| compound | space group | case | method | remark | result |
|---|---|---|---|---|---|
| o-Hf0.25Zr0.75O2 (Pca2₁, polar) | - | fully relaxed (zero stress), one Zr24Hf8O64 SQS realization, single ferroelectric domain, Voigt axes 1 ∥ long lattice vector and 3 ∥ P counted from fluorite | r2SCAN+rVV10 | not checked against measurements | 33 component of the piezoelectric strain tensor d -2.5 pm/V; 31 component of the piezoelectric strain tensor d -2.4 pm/V; 32 component of the piezoelectric strain tensor d -2.7 pm/V; 15 component of the piezoelectric strain tensor d -2.7 pm/V; 24 component of the piezoelectric strain tensor d 7.8 pm/V; effective d33,f of a film clamped by its substrate, along c -4.15 pm/V |
| wurtzite GaN | P63mc | Sn migration by the interstitial mechanism, path: the lowest for long-range travel within one plane, charge +2 | HSE | a rival form or path lies close; not checked against measurements | activation volume for migration (positive when the barrier increases with pressure) -0.6 Å^3; biaxial strain sensitivity of the activation energy for migration, (001) plane, tension positive -92 meV/%; lower limit over orientations of the slope of hopping barrier versus tensile strain, uniaxial loading along [100] -71 meV/%; maximum strain derivative of the migration barrier over orientations, uniaxial stress along [100] (tensile strain positive) -11 meV/% |
| an isolated pair of neutral Zn and Pb atoms | - | lowest electronic state found, spin-unrestricted | scalar-relativistic ωB97M-V | unlike r2SCAN's | number of spin-up minus spin-down electrons with the atoms 0.35 Å apart 4 |
| amorphous 10:1:1 indium-gallium-zinc oxide | - | In atom (bonded to 6 O; 3.97 Å from the defect) at interstitial H (charge -1; as a hydroxyl; nearest metals In at 2.4 Å, In at 2.5 Å, In at 2.6 Å, In at 2.9 Å and In at 3.1 Å) | LAK on r2SCAN geometries | such values missed their lab check, which had only other elements; a learned potential made the glass; it may ionize in a larger cell; metals trap two of the electrons, and in HSE06 such forms are almost never as stable as charge +1 | QCC C_Q for In-115 -176 MHz |
| NH2/Ir(111) (methylcyclopentadienyl precoverage 1.2 nm⁻²) | - | slab area 1.61 × 10⁻¹⁴ cm² per cell | rev-vdW-DF2 | this method missed its lab check on clean surfaces | formation energy relative to NH3(g) and H2(g) -0.31 eV |
| gaseous Hf(NH2)2(NMe2) | - | name: diamido(dimethylamido)hafnium | PBE0-D3(BJ)//ωB97X-D3(BJ) | not checked against measurements | ionisation energy (vertical) 5.76 eV; adiabatic ionization energy (AIE) 5.59 eV; vertical electron affinity (VEA) 0.05 eV; adiabatic electron affinity 0.15 eV; vertical detachment energy of the anion 0.37 eV |
| C1 Cl1 La2 | R-3m | - | r2SCAN + Boltzmann transport with electron-phonon scattering | this method missed its lab check | electron-phonon resistivity at 295 K along [100] 33.9 uOhm cm; ρ_ph along the c axis at 295 K 176 uOhm cm; phonon-limited ρ (295 K, from direction-averaged σ) 46.4 uOhm cm; phonon-limited electron mean free path at 295 K, calculated as ρλ divided by the phonon-limited resistivity 4.59 nm |
| gaseous BiI2 | - | name: bismuth diiodide | binary-encounter-Bethe (BEB) theory on Hartree-Fock orbitals with an ωB97M-V threshold | not checked against measurements | electron-impact total ionization cross section (TICS) at 8 eV 0.0360 Å²; electron-impact total ionization cross section (TICS) at 10 eV 0.484 Å²; electron-impact total ionization cross section (TICS) at 12 eV 2.29 Å²; electron-impact total ionization cross section (TICS) at 15 eV 5.67 Å²; electron-impact total ionization cross section (TICS) at 20 eV 9.62 Å²; electron-impact total ionization cross section (TICS) at 30 eV 13.7 Å² |
| aqueous Si–Si hydrolysis of the silicon model cluster Si(OH)3–SiH3 | - | 1 further explicit water, in pure water, associative path | ωB97M-V/C-PCM//B3LYP-D4 | this method missed its lab check; the change with temperature is unreliable | log10 k (Eyring, per bond, k in s⁻¹, 80 °C, pure water) -6.5; log10 k (Eyring, per bond, k in s⁻¹, 160 °C, pure water) -4.1 |
| F on O's site in amorphous InGaZnO4 (cooled at 270 K/ps) | - | charge +1, as a fluoride ion, with F bonded to Ga at 1.91 Å, In at 2.15 Å | r²SCAN | a learned potential made the glass | highest harmonic vibrational frequency of the defect atoms (host fixed) 438 1/cm; Bader charge q_Bader of that F -0.78 e |
| alpha-quartz SiO2 | P3221 | B on Si's site next to F on O's site, charge -1, spin 1/2, about C1 symmetry, nucleus: O with 2 Si at 1.61 Å, 3.62 Å from the atom with the most spin | DD-PBE0 on HSE06 geometries | this charge is never the stable one | ¹⁷O hyperfine coupling (A_xx + A_yy + A_zz)/3 -4.19 MHz; electron–nuclear dipolar coupling constant T for ¹⁷O (A∥ = A_iso + 2T) -0.64 MHz; eQV_zz/h at the ¹⁷O nucleus -5.54 MHz; spin-up minus spin-down electron count in the atom's Voronoi cell 0.011 electrons |
| tetragonal (P42/nmc) HfO2 with Be on 3.12% of the cation sites and compensating vacancies on 1.56% of the O sites | - | stress-free, one quasi-random Hf31BeO63 cell | r²SCAN | the same calculation in r2SCAN+rVV10 missed its lab check; the tetragonal cell is distorted, and is tetragonal only on average; the cell is held, and may deform if free | mean strain-clamped static permittivity, electronic plus ionic 36.5; smallest principal component of the clamped static dielectric tensor 19.2; second-largest principal static permittivity at constant strain 39.5; largest principal static relative permittivity ε^S 50.7 |
| decomposition of surface-bound C2H2 to surface-bound CHC and hydrogen adatom on Mo(110) | - | - | rev-vdW-DF2 | not checked against measurements | surface reaction energy ΔE, each adsorbate in its own cell -0.03 eV |
| a free-standing (100) film of 6 cation layers cut from polar orthorhombic (Pca21) Hf0.5Zr0.5O2 | - | polar axis c, Hf and Zr in alternate planes, with 1 × (O replaced by 2 F) on each face per 26 Å² cell | r2SCAN+rVV10 | not checked against measurements | interplanar spacing of cation planes 1 and 2, indexed from the surface the polarization points toward 2.635 Å; interplanar spacing of cation planes 2 and 3, indexed from the surface the polarization points toward 2.631 Å; interplanar spacing of cation planes 3 and 4, indexed from the surface the polarization points toward 2.629 Å; interplanar spacing of cation planes 4 and 5, indexed from the surface the polarization points toward 2.632 Å; interplanar spacing of cation planes 5 and 6, indexed from the surface the polarization points toward 2.634 Å |
| O vacancy with 2 La in place of Hf and Zr beside it near the interface of orthorhombic Hf0.5Zr0.5O2(100) on amorphous SiO2 | - | 0.3 Å beyond interface 1, inside orthorhombic Hf0.5Zr0.5O2 | HSE | one site in one model | net spin moment of the cell at charge 0 0.00 Bohr magnetons |
| As1 In1 | - | Ni_In defect | r2SCAN+rVV10 | this charge state isn't settled | net atomic charge of Ni from Bader analysis, defect charge state 0 0.39 e |